Relaxed structures from a DFT study of these cases:
- a regular Si-Si bond with added H and F near the interface of SiO2 on Si0.75Ge0.25(001) strained to Si
- a regular Si-Si bond near the interface of SiO2 on Si0.75Ge0.25(001) strained to Si

They can include metastable forms and reference structures, such as a clean host or a free molecule. Learned potentials proposed many of the starting structures, and made any amorphous part.

A periodic cell (FGe20H7O69Si113, charge +1, net moment 1 μB), relaxed in r2SCAN:
210
Lattice="10.8886 0 0 0 10.8886 0 0.5327 0.1803 30.2467" pbc="T T T"
O 2.801 8.187 0.149
O 8.328 2.695 0.241
Si 4.384 4.101 0.635
Si 1.642 7.094 0.573
Si 3.922 9.312 0.604
Si 1.261 1.259 0.704
Si 7.239 1.563 0.742
Si 7.43 7.351 0.706
Si 9.114 9.082 0.689
Si 9.447 3.767 0.806
Si 2.789 5.4 1.83
Si 8.3 5.503 1.924
Si 0.062 8.186 1.933
Si 5.566 8.177 1.901
Si 2.811 0.018 1.953
Si 5.664 2.745 2.04
Si 8.274 10.819 2.059
Si 0.049 2.606 2.162
Si 4.187 6.754 3.211
Si 4.202 1.37 3.295
Si 1.49 4.057 3.298
Si 9.678 6.774 3.331
Si 1.448 9.523 3.296
Si 6.99 4.124 3.352
Si 6.834 9.517 3.364
Si 9.603 1.249 3.461
Si 2.844 8.134 4.614
Si 2.854 2.72 4.678
Si 8.29 2.714 4.736
Ge 0.11 5.379 4.73
Ge 5.51 5.412 4.69
Si 8.265 8.139 4.671
Ge 0.098 10.78 4.795
Ge 5.486 10.867 4.755
Ge 1.494 1.344 6.095
Ge 6.915 1.36 6.123
Si 4.179 4.038 6.095
Si 9.639 4.007 6.129
Ge 1.513 6.793 6.083
Ge 6.911 6.78 6.093
Si 9.587 9.428 6.125
Si 4.13 9.45 6.09
Si 5.524 2.708 7.494
Si 10.983 2.66 7.509
Si 2.847 5.392 7.484
Si 8.262 5.36 7.472
Si 5.503 8.124 7.48
Si 10.969 8.104 7.481
Si 2.808 10.812 7.483
Si 8.27 10.821 7.49
Si 4.159 1.322 8.789
Si 1.493 4.006 8.812
Si 9.606 6.731 8.801
Si 1.435 9.457 8.834
Si 6.898 9.45 8.813
Si 9.618 1.285 8.859
Si 6.922 4.006 8.858
Si 4.163 6.765 8.865
Si 8.264 2.627 10.24
Si 2.846 2.666 10.193
Ge 10.958 5.333 10.165
Ge 5.542 5.373 10.245
Si 2.775 8.122 10.227
Si 8.261 8.084 10.169
Ge 5.495 10.82 10.157
Ge 10.961 10.785 10.277
Ge 6.866 1.247 11.623
Ge 1.52 1.309 11.626
Si 4.176 3.982 11.606
Si 9.65 3.964 11.581
Ge 1.4 6.717 11.605
Si 9.563 9.37 11.611
Si 4.124 9.507 11.561
Ge 6.947 6.76 11.652
Si 2.811 5.345 12.938
Si 5.478 8.191 12.902
Si 5.5 2.628 13.012
Si 11.02 2.665 12.983
Si 8.339 5.297 12.975
Si 10.856 8.006 13.03
Si 8.179 10.669 12.98
Si 2.867 10.833 13.054
Si 9.58 1.226 14.144
Si 4.141 6.799 14.182
Si 1.445 9.369 14.226
Si 6.944 3.951 14.28
Si 1.52 4.019 14.361
Si 6.799 9.363 14.438
Si 4.204 1.331 14.492
Si 9.538 6.628 14.506
Ge 5.82 5.691 15.44
Si 10.751 10.557 15.396
Si 8.358 2.578 15.595
Si 7.545 7.408 15.623
Si 2.805 8.095 15.643
Si 3.039 2.921 15.845
Ge 11.08 5.347 15.849
H 9.753 9.533 15.815
Ge 5.596 10.864 15.911
O 0.576 0.397 16.653
Si 10.047 3.501 16.919
Si 4.32 4.631 16.975
Si 1.84 6.555 17.128
Si 3.943 9.562 17.054
Si 7.326 1.181 17.15
O 2.229 2.321 17.168
Si 0.698 1.803 17.439
O 3.106 5.588 17.531
H 2.948 10.488 17.66
O 8.438 10.952 17.656
Ge 7.277 7.738 17.955
H 9.538 3.868 18.255
O 5.13 4.067 18.257
O 10.214 8.921 18.321
O 6.909 2.135 18.411
Si 8.692 9.514 18.374
O 1.26 7.17 18.525
Si 5.276 8.709 18.743
O 0.396 1.383 18.953
Si 6.398 3.519 19.097
O 7.575 4.652 19.162
Si 10.796 7.689 19.245
O 9.758 6.421 19.302
Si 8.154 6.143 19.527
O 5.727 10.075 19.556
O 4.684 7.663 19.853
F 8.478 9.757 19.932
Si 10.965 1.344 20.521
O 5.879 3.193 20.578
O 11.08 8.277 20.726
O 9.371 1.245 20.845
O 0.673 2.714 21.09
O 7.915 6.381 21.116
Si 5.624 10.528 21.119
O 0.76 10.878 21.112
O 4.658 0.919 21.234
O 3.305 3.135 21.238
Si 4.755 2.505 21.523
Si 4.581 7.757 21.475
O 1.61 5.064 21.748
O 7.063 10.939 21.704
Si 11.008 9.536 21.762
Si 1.849 3.449 21.893
O 3.068 7.36 21.865
O 4.969 9.271 21.918
Si 8.624 0.333 21.977
O 5.588 6.72 22.188
O 9.483 9.863 22.213
Si 7.085 6.203 22.498
Si 2.372 6.146 22.671
O 5.245 2.747 23.046
O 7.094 4.654 22.985
O 0.933 9.167 23.1
O 8.685 1.173 23.349
O 1.71 2.873 23.39
O 3.546 5.313 23.412
O 7.694 7.11 23.688
O 1.406 6.712 23.826
Si 6.257 3.639 23.938
H 2.202 3.271 24.116
Si 0.722 8.098 24.287
O 10.062 7.792 24.531
Si 8.048 1.294 24.81
O 7.167 2.653 24.837
O 5.415 4.534 24.995
Si 3.95 5.194 24.96
Si 8.618 7.307 24.997
O 7.158 10.857 25.162
O 2.811 4.209 25.577
O 1.363 8.656 25.643
O 3.971 6.643 25.656
O 8.722 5.88 25.781
O 9.277 1.446 25.85
O 8.024 8.458 25.977
O 5.476 8.832 25.952
H 2.83 10.678 26.099
Si 6.896 9.604 26.162
O 0.742 2.712 26.372
Si 4.551 7.726 26.707
Si 2.179 9.524 26.727
Si 2.013 3.591 26.836
Si 10.153 2.276 26.909
O 9.372 3.662 27.245
Si 8.945 5.228 27.243
O 3.31 8.529 27.368
O 3.055 2.636 27.616
O 5.216 4.191 27.683
O 6.908 10.225 27.664
O 1.58 4.832 27.767
O 5.397 6.878 27.814
O 1.15 10.058 27.861
O 5.329 1.48 27.966
O 10.127 6.082 27.984
O 7.564 5.35 28.066
O 10.374 1.264 28.168
Si 4.516 2.842 28.261
Si 5.988 5.466 28.346
Si 6.118 0.27 28.708
Si 0.554 5.558 28.77
Si 11.001 10.809 28.834
O 9.879 9.751 29.366
O 1.373 6.753 29.487
H 7.673 7.302 29.521
O 5.074 10.227 29.53
O 7.189 0.97 29.687
O 10.937 4.461 29.842
H 2.302 2.318 29.898
O 4.375 3.114 29.858
O 5.749 5.365 29.959
O 0.847 0.321 30.22

A periodic cell (FGe20H7O69Si113), relaxed in r2SCAN:
210
Lattice="10.8886 0 0 0 10.8886 0 0.5327 0.1803 30.2467" pbc="T T T"
O 2.836 8.23 0.151
O 8.33 2.744 0.253
Si 4.401 4.099 0.62
Si 1.689 7.128 0.598
Si 3.958 9.348 0.625
Si 1.282 1.281 0.671
Si 9.161 9.093 0.745
Si 7.266 1.583 0.755
Si 7.454 7.395 0.761
Si 9.433 3.803 0.882
Si 2.829 5.43 1.829
Si 2.836 0.072 1.95
Si 5.59 8.232 1.939
Si 5.676 2.766 2.039
Si 8.306 5.549 1.982
Si 0.111 8.213 1.966
Si 8.313 10.866 2.069
Si 0.059 2.611 2.165
Si 4.204 6.804 3.241
Si 4.211 1.427 3.319
Si 1.502 4.098 3.294
Si 1.473 9.589 3.322
Si 6.975 4.174 3.382
Si 9.699 6.833 3.371
Si 6.861 9.59 3.389
Si 9.615 1.298 3.505
Si 2.871 8.209 4.627
Si 2.877 2.801 4.689
Ge 0.143 5.44 4.74
Ge 5.525 5.483 4.726
Si 8.302 8.232 4.69
Ge 5.514 0.057 4.772
Si 8.307 2.79 4.75
Ge 0.128 10.852 4.823
Ge 1.511 1.445 6.12
Si 4.18 4.128 6.137
Si 9.65 4.103 6.149
Ge 1.529 6.881 6.103
Ge 6.935 6.89 6.107
Si 4.149 9.542 6.112
Ge 6.924 1.46 6.154
Si 9.606 9.524 6.171
Si 8.292 0.055 7.519
Si 5.543 2.817 7.523
Si 11.008 2.778 7.523
Si 2.863 5.504 7.516
Si 8.29 5.488 7.476
Si 5.54 8.242 7.493
Si 10.999 8.204 7.506
Si 2.838 10.927 7.491
Si 4.168 1.441 8.828
Si 9.628 6.848 8.84
Si 1.47 9.58 8.85
Si 9.629 1.439 8.887
Si 1.498 4.131 8.856
Si 6.936 4.163 8.864
Si 4.199 6.894 8.88
Si 6.909 9.592 8.851
Ge 5.517 0.086 10.208
Si 2.87 2.807 10.228
Si 8.292 2.836 10.247
Ge 10.978 5.466 10.221
Si 8.281 8.225 10.183
Si 2.845 8.274 10.232
Ge 5.562 5.512 10.27
Ge 10.993 10.934 10.259
Ge 1.522 1.453 11.65
Ge 6.858 1.516 11.617
Ge 1.483 6.866 11.596
Si 4.165 9.65 11.632
Si 9.582 9.554 11.593
Si 4.19 4.139 11.656
Si 9.64 4.148 11.68
Ge 6.958 6.919 11.677
Si 10.934 8.188 12.942
Si 8.183 10.926 12.883
Si 11.038 2.811 13.028
Si 2.852 5.509 12.997
Si 5.528 8.33 12.974
Si 2.89 0.126 13.088
Si 5.515 2.849 13.11
Si 8.321 5.522 13.075
Si 9.514 1.407 14.178
Si 1.477 9.488 14.224
Si 4.194 6.948 14.281
Si 1.54 4.156 14.409
Si 6.923 4.215 14.441
Si 6.848 9.702 14.356
Si 9.652 6.92 14.451
Si 4.172 1.534 14.569
Si 11.004 10.958 15.333
Si 8.34 2.763 15.669
Ge 5.71 5.839 15.708
Si 2.81 8.241 15.671
Si 8.175 8.318 15.652
Ge 11.054 5.513 15.806
Ge 5.561 0.14 15.919
Si 3.021 3.098 15.978
O 1.024 1.069 16.213
H 10.48 10.157 16.613
Si 10.014 3.734 16.983
Si 4.223 4.747 17.095
Si 1.783 6.683 17.099
Si 4.027 9.607 17.095
Si 7.277 1.322 17.167
Ge 7.124 6.999 17.305
Si 9.086 9.644 17.275
Si 0.764 2.115 17.444
O 2.273 2.724 17.453
O 3.002 5.729 17.641
O 8.354 0.147 17.675
H 3.083 10.491 17.844
H 9.469 4.106 18.301
O 6.898 2.278 18.441
O 5.056 4.186 18.387
O 1.023 7.352 18.38
Si 5.515 8.449 18.46
O 9.747 8.896 18.551
O 11.214 1.217 18.725
Si 6.321 3.602 19.203
Si 10.617 7.698 19.27
O 6.059 9.79 19.307
O 7.462 4.747 19.451
O 9.721 6.357 19.495
O 4.844 7.473 19.62
Si 8.257 6.007 20.099
F 7.523 7.432 20.086
Si 10.981 1.302 20.328
O 5.805 3.12 20.644
O 9.403 1.262 20.724
O 11.143 8.267 20.685
O 0.733 2.699 20.784
Si 5.772 10.333 20.809
O 4.728 0.686 20.882
O 0.78 10.882 21.015
Si 4.806 7.562 21.238
O 3.279 2.814 21.328
O 7.133 10.925 21.417
Si 4.754 2.204 21.46
O 1.778 4.989 21.552
O 8.341 5.739 21.692
O 3.285 7.232 21.694
O 5.199 9.08 21.673
Si 11.014 9.545 21.668
Si 8.639 0.337 21.827
Si 1.825 3.368 21.764
O 9.438 9.822 21.923
O 5.799 6.497 21.958
Si 2.492 6.088 22.501
Si 7.095 5.901 22.723
O 5.269 2.248 22.999
O 0.82 9.213 23.081
O 8.655 1.077 23.259
O 1.404 2.914 23.254
O 6.804 4.424 23.285
O 3.583 5.247 23.361
O 1.442 6.726 23.546
O 7.505 6.914 23.919
Si 6.037 3.226 24.034
H 1.716 3.386 24.033
Si 0.668 8.007 24.152
O 10.009 7.62 24.363
Si 8.104 1.124 24.771
O 7.056 2.345 24.919
Si 3.846 5.028 24.928
O 4.989 3.907 25.057
Si 8.635 7.149 25.052
O 7.365 10.608 25.127
O 2.481 4.387 25.532
O 4.224 6.442 25.598
O 1.286 8.462 25.564
O 9.365 1.416 25.741
O 8.844 5.719 25.796
O 5.576 8.728 25.969
H 2.783 10.474 25.958
O 8.134 8.286 26.106
Si 7.011 9.458 26.214
O 0.767 2.66 26.446
Si 2.147 9.333 26.626
Si 4.638 7.593 26.662
Si 10.169 2.183 26.905
Si 2.019 3.586 26.86
O 3.305 8.334 27.213
O 9.373 3.544 27.311
Si 9.045 5.136 27.287
O 3.229 2.678 27.414
O 5.431 4.163 27.676
O 6.974 10.191 27.665
O 5.465 6.836 27.841
O 1.161 9.902 27.786
O 10.271 5.995 27.932
O 5.403 1.456 27.958
O 1.694 4.701 27.969
O 10.366 1.107 28.103
O 7.698 5.393 28.133
Si 4.628 2.852 28.2
Si 6.113 5.455 28.389
Si 6.186 0.251 28.712
Si 0.636 5.538 28.845
Si 11.067 10.701 28.794
O 9.956 9.684 29.401
O 1.427 6.783 29.5
O 5.129 10.22 29.528
H 7.705 7.363 29.571
O 7.25 0.964 29.689
O 4.388 3.158 29.782
H 2.307 2.391 29.894
O 10.934 4.534 29.946
O 5.827 5.354 29.986
O 0.986 0.3 30.106

A periodic cell (FGe20H7O69Si113), relaxed in r2SCAN:
210
Lattice="10.8886 0 0 0 10.8886 0 0.5327 0.1803 30.2467" pbc="T T T"
O 2.826 8.226 0.14
O 8.342 2.738 0.249
Si 4.434 4.133 0.65
Si 1.665 7.133 0.582
Si 3.948 9.349 0.612
Si 1.295 1.333 0.71
Si 7.473 7.41 0.75
Si 9.164 9.133 0.742
Si 7.27 1.593 0.771
Si 9.451 3.814 0.832
Si 2.828 5.443 1.827
Si 5.598 8.237 1.924
Si 2.843 0.073 1.951
Si 8.337 5.559 1.962
Si 0.117 8.235 1.962
Si 5.711 2.796 2.066
Si 8.318 10.878 2.092
Si 0.064 2.655 2.175
Si 4.224 6.805 3.237
Si 4.235 1.427 3.315
Si 1.524 4.109 3.31
Si 1.497 9.587 3.328
Si 7.027 4.183 3.396
Si 9.722 6.836 3.367
Si 6.873 9.579 3.395
Si 9.639 1.312 3.508
Si 2.896 8.202 4.634
Si 2.899 2.79 4.693
Ge 5.554 5.48 4.724
Si 8.319 8.218 4.698
Ge 5.532 0.049 4.777
Si 8.339 2.787 4.77
Ge 0.164 5.444 4.751
Ge 0.155 10.857 4.821
Ge 1.549 1.426 6.134
Si 4.217 4.106 6.133
Ge 1.564 6.867 6.113
Ge 6.966 6.866 6.127
Si 4.181 9.524 6.124
Ge 6.959 1.438 6.158
Si 9.69 4.088 6.167
Si 9.644 9.514 6.165
Si 0.156 2.754 7.54
Si 5.576 2.788 7.525
Si 2.9 5.475 7.515
Si 8.326 5.459 7.502
Si 0.144 8.191 7.507
Si 5.57 8.218 7.511
Si 2.871 10.898 7.51
Si 8.331 10.918 7.521
Si 4.219 1.403 8.84
Si 9.672 6.835 8.848
Si 9.674 1.399 8.902
Si 1.542 4.104 8.867
Si 6.975 4.109 8.88
Si 4.231 6.85 8.892
Si 1.51 9.54 8.872
Si 6.963 9.556 8.857
Si 2.912 2.763 10.228
Ge 11.029 5.458 10.223
Si 8.322 8.19 10.209
Ge 5.579 10.929 10.216
Si 8.331 2.778 10.27
Ge 5.606 5.467 10.275
Si 2.878 8.218 10.258
Ge 11.021 10.875 10.282
Ge 1.575 1.391 11.639
Si 9.624 9.491 11.646
Si 4.249 9.567 11.623
Ge 6.937 1.416 11.665
Si 4.241 4.086 11.654
Si 9.677 4.141 11.652
Ge 1.511 6.831 11.662
Ge 7.005 6.859 11.694
Si 11.073 2.793 12.946
Si 2.925 5.456 13.016
Si 10.959 8.146 13.042
Si 5.598 8.256 13.015
Si 8.262 10.844 12.992
Si 2.965 10.916 13.036
Si 5.584 2.794 13.091
Si 8.378 5.488 13.104
Si 9.65 1.411 14.155
Si 1.556 9.487 14.242
Si 1.565 4.082 14.341
Si 4.257 6.887 14.343
Si 6.995 4.14 14.443
Si 4.269 1.403 14.474
Si 6.928 9.537 14.473
Si 9.653 6.848 14.58
Si 10.851 10.721 15.331
H 9.829 9.663 15.556
Si 8.366 2.662 15.658
Si 2.783 8.124 15.696
Si 2.97 2.846 15.803
Ge 11.092 5.368 15.806
Ge 5.678 5.627 15.771
Ge 5.594 10.912 15.919
Si 8.168 8.169 15.96
O 0.373 0.36 16.811
Si 10.064 3.567 16.958
Si 4.156 4.44 17.008
Si 3.904 9.616 17.05
Si 7.336 1.172 17.146
O 2.174 2.165 17.084
Si 1.812 6.488 17.131
Si 0.64 1.809 17.475
Ge 6.719 7.042 17.493
O 8.509 0.115 17.636
O 3.011 5.471 17.587
H 2.951 10.562 17.688
Si 8.863 9.421 17.781
O 5 3.864 18.276
H 9.618 3.977 18.302
O 10.34 8.933 18.269
O 6.848 1.993 18.465
O 1.167 7.004 18.533
Si 5.172 8.533 18.623
O 0.482 1.554 19.043
Si 6.291 3.369 19.11
O 9.521 6.459 19.092
F 8.057 9.012 19.126
O 7.501 4.456 19.185
Si 10.695 7.599 19.161
Si 7.95 6.028 19.355
O 5.657 9.878 19.454
O 4.592 7.511 19.773
Si 10.905 1.234 20.532
O 5.753 3.078 20.59
O 9.289 1.07 20.707
O 11.008 8.062 20.676
O 7.746 6.356 20.948
Si 5.537 10.365 20.995
O 0.669 10.697 20.975
O 4.597 0.772 21.159
O 3.173 2.93 21.294
O 0.524 2.483 21.394
Si 4.476 7.623 21.39
Si 4.655 2.346 21.518
O 7 10.762 21.533
Si 10.912 9.364 21.634
Si 8.543 0.157 21.835
O 2.967 7.196 21.782
O 4.85 9.144 21.822
O 1.512 4.879 21.85
O 9.339 9.639 21.926
Si 1.765 3.269 22.04
O 5.491 6.628 22.15
Si 7.006 6.125 22.377
Si 2.304 6.022 22.673
O 7.017 4.563 22.833
O 5.189 2.598 23.029
O 0.802 9.09 23.015
O 8.678 0.928 23.243
O 3.509 5.236 23.413
O 1.755 2.755 23.565
O 7.66 6.992 23.585
Si 6.238 3.541 23.83
O 1.369 6.664 23.817
H 2.262 3.22 24.238
Si 0.65 8.047 24.235
O 9.992 7.732 24.473
Si 8.106 1.224 24.713
O 7.238 2.587 24.662
O 5.432 4.43 24.923
Si 3.994 5.15 24.94
Si 8.547 7.229 24.919
O 7.198 10.838 25.178
O 2.853 4.225 25.636
O 4.09 6.621 25.58
O 1.289 8.657 25.57
O 9.374 1.47 25.691
O 8.682 5.823 25.73
O 7.943 8.381 25.895
O 5.436 8.891 25.996
H 2.83 10.607 26.058
Si 6.897 9.589 26.172
O 0.781 2.745 26.426
Si 4.552 7.709 26.686
Si 2.138 9.472 26.676
Si 10.168 2.268 26.847
Si 2.067 3.597 26.9
O 9.339 3.627 27.188
Si 8.961 5.207 27.201
O 3.236 8.427 27.298
O 3.121 2.625 27.642
O 5.276 4.198 27.671
O 6.971 10.21 27.674
O 5.409 6.881 27.797
O 1.127 10.029 27.811
O 1.665 4.831 27.851
O 10.192 6.046 27.878
O 5.411 1.487 27.96
O 10.328 1.219 28.08
O 7.609 5.388 28.064
Si 4.592 2.845 28.271
Si 6.028 5.484 28.345
Si 6.179 0.268 28.721
Si 0.578 5.58 28.776
Si 11.022 10.825 28.803
O 9.929 9.787 29.411
O 1.355 6.799 29.504
O 5.108 10.234 29.517
H 7.733 7.353 29.56
O 7.231 0.968 29.719
O 10.906 4.508 29.837
O 4.473 3.123 29.864
H 2.364 2.464 29.982
O 5.788 5.395 29.953
O 0.934 0.428 30.114

A periodic cell (FGe20H7O69Si113, charge +1, net moment 1 μB), relaxed in r2SCAN:
210
Lattice="10.8886 0 0 0 10.8886 0 0.5327 0.1803 30.2467" pbc="T T T"
O 2.835 8.223 0.156
O 8.333 2.738 0.257
Si 4.398 4.1 0.63
Si 1.685 7.124 0.6
Si 3.956 9.342 0.627
Si 1.282 1.275 0.677
Si 9.157 9.089 0.746
Si 7.267 1.58 0.758
Si 7.454 7.388 0.761
Si 9.439 3.798 0.876
Si 2.826 5.428 1.835
Si 5.591 8.225 1.939
Si 2.838 0.066 1.953
Si 5.678 2.764 2.043
Si 8.311 5.543 1.978
Si 0.109 8.21 1.966
Si 8.313 10.861 2.072
Si 0.064 2.611 2.167
Si 4.207 6.798 3.242
Si 4.215 1.421 3.319
Si 1.505 4.093 3.299
Si 1.475 9.582 3.321
Si 6.982 4.168 3.381
Si 9.702 6.826 3.37
Si 6.863 9.581 3.389
Si 9.621 1.292 3.503
Si 2.874 8.202 4.626
Si 2.881 2.793 4.69
Si 8.313 2.782 4.748
Ge 0.145 5.433 4.741
Ge 5.53 5.474 4.723
Si 8.305 8.222 4.689
Ge 5.516 0.048 4.771
Ge 0.132 10.844 4.822
Ge 1.516 1.434 6.118
Ge 6.93 1.449 6.15
Si 4.187 4.118 6.135
Si 9.656 4.092 6.148
Ge 1.534 6.872 6.1
Ge 6.94 6.878 6.106
Si 4.154 9.532 6.11
Si 9.612 9.514 6.169
Si 8.298 0.045 7.514
Si 5.55 2.804 7.52
Si 11.013 2.766 7.52
Si 2.868 5.494 7.511
Si 8.295 5.475 7.475
Si 5.545 8.231 7.489
Si 11.005 8.193 7.503
Si 2.843 10.915 7.49
Si 4.175 1.428 8.824
Si 9.636 6.835 8.835
Si 1.477 9.566 8.849
Si 6.916 9.579 8.844
Si 9.635 1.426 8.883
Si 1.507 4.117 8.85
Si 6.943 4.147 8.863
Si 4.204 6.881 8.875
Ge 5.523 0.069 10.202
Si 2.878 2.793 10.222
Si 8.3 2.82 10.245
Ge 10.987 5.451 10.213
Si 8.289 8.213 10.175
Si 2.853 8.259 10.232
Ge 5.566 5.498 10.262
Ge 10.999 10.92 10.254
Ge 1.53 1.437 11.64
Ge 6.863 1.494 11.614
Si 4.197 4.127 11.65
Ge 1.49 6.849 11.593
Si 9.589 9.538 11.588
Si 4.176 9.633 11.631
Si 9.652 4.132 11.671
Ge 6.966 6.903 11.663
Si 10.943 8.175 12.937
Si 8.194 10.908 12.881
Si 11.049 2.796 13.017
Si 2.852 5.485 12.996
Si 5.545 8.308 12.971
Si 2.899 0.112 13.08
Si 5.518 2.83 13.099
Si 8.332 5.511 13.058
Si 9.527 1.394 14.165
Si 1.491 9.47 14.216
Si 4.191 6.94 14.271
Si 1.544 4.131 14.411
Si 6.96 4.175 14.413
Si 9.681 6.879 14.442
Si 6.848 9.688 14.357
Si 4.177 1.519 14.56
Si 11.03 10.96 15.311
Si 8.262 8.345 15.635
Si 8.364 2.74 15.667
Ge 5.666 5.73 15.673
Si 2.808 8.222 15.675
Ge 11.071 5.486 15.815
Ge 5.573 0.14 15.916
Si 3.011 3.061 15.978
O 1.031 1.063 16.216
H 10.508 10.165 16.623
Si 10.026 3.712 16.993
Si 4.191 4.699 17.114
Si 1.783 6.67 17.109
Ge 6.827 7.24 17.112
Si 3.972 9.664 17.066
Si 7.286 1.318 17.166
Si 9.143 9.669 17.291
Si 0.769 2.092 17.462
O 2.279 2.699 17.466
O 3.006 5.72 17.649
O 8.357 0.14 17.679
H 3.022 10.562 17.788
H 9.471 4.087 18.306
O 6.905 2.284 18.429
O 5.03 4.155 18.402
O 1.031 7.349 18.388
Si 5.37 8.543 18.53
O 9.766 8.905 18.567
O 11.212 1.186 18.73
Si 6.329 3.608 19.188
O 7.449 4.802 19.326
Si 10.626 7.696 19.279
O 6.017 9.833 19.333
O 9.692 6.367 19.432
O 4.769 7.524 19.657
F 7.467 7.401 19.915
Si 8.242 6.011 20.062
Si 11.008 1.287 20.343
O 5.878 3.152 20.654
O 11.133 8.237 20.705
O 9.433 1.268 20.751
O 0.789 2.681 20.763
O 4.746 0.741 20.904
Si 5.769 10.377 20.853
O 0.798 10.853 21.011
O 3.332 2.899 21.29
Si 4.769 7.602 21.287
O 7.156 10.931 21.419
Si 4.79 2.265 21.47
O 1.765 5.004 21.572
O 8.308 5.777 21.646
O 3.258 7.262 21.746
O 5.179 9.122 21.701
Si 11.023 9.528 21.684
Si 8.661 0.341 21.85
Si 1.859 3.38 21.754
O 9.449 9.817 21.928
O 5.796 6.54 21.95
Si 2.477 6.093 22.538
Si 7.089 5.936 22.719
O 5.282 2.297 23.009
O 0.835 9.199 23.09
O 1.463 2.879 23.233
O 8.668 1.074 23.278
O 6.821 4.455 23.271
O 3.589 5.256 23.37
O 1.428 6.714 23.589
O 7.519 6.946 23.901
H 1.76 3.341 24.025
Si 6.061 3.266 24.048
Si 0.669 8.011 24.184
O 10.006 7.64 24.381
Si 8.103 1.131 24.789
O 7.082 2.376 24.917
Si 3.847 5.039 24.942
O 5.025 3.955 25.07
Si 8.63 7.167 25.063
O 7.336 10.627 25.129
O 2.494 4.354 25.52
O 4.186 6.46 25.614
O 1.288 8.478 25.586
O 9.359 1.401 25.767
O 8.823 5.734 25.8
O 5.562 8.732 25.971
H 2.783 10.491 25.974
O 8.12 8.305 26.105
Si 6.991 9.472 26.218
O 0.758 2.658 26.446
Si 2.147 9.354 26.648
Si 4.624 7.605 26.678
Si 10.163 2.187 26.921
Si 2.012 3.581 26.859
O 3.302 8.355 27.24
O 9.364 3.551 27.305
Si 9.031 5.142 27.291
O 3.213 2.675 27.434
O 5.406 4.17 27.689
O 6.962 10.199 27.667
O 5.456 6.842 27.847
O 1.157 9.923 27.8
O 1.682 4.72 27.943
O 10.253 6.002 27.94
O 5.395 1.463 27.97
O 10.364 1.126 28.131
O 7.682 5.389 28.134
Si 4.613 2.854 28.216
Si 6.098 5.458 28.397
Si 6.177 0.255 28.72
Si 0.628 5.54 28.84
Si 11.057 10.71 28.811
O 9.945 9.685 29.404
O 1.42 6.778 29.505
O 5.122 10.22 29.533
H 7.705 7.355 29.571
O 7.245 0.961 29.697
O 4.378 3.157 29.799
H 2.302 2.37 29.885
O 10.938 4.519 29.934
O 5.819 5.358 29.996
O 0.967 0.291 30.135
